According to r²SCAN+rVV10, Sb at the Pt position in a sheet of MnPt<sub>3</sub>O<sub>8</sub> (substituted fraction x = 1/9) has a cell spin magnetic moment of 10 Bohr magnetons and a largest local magnetic moment (spin contribution) of 3.179 Bohr magnetons.

According to r²SCAN+D3(BJ)-ATM, a neutral missing Mg atom in MgZn<sub>2</sub>S<sub>2</sub>Te in #156 (supercell of 54 atoms) (remark: doubtful: the moment doesn't fit the electron count, so bands are partly filled on this k-mesh) has a cell spin magnetic moment of 0.828 Bohr magnetons and a largest local magnetic moment (spin contribution) of 0.067 Bohr magnetons.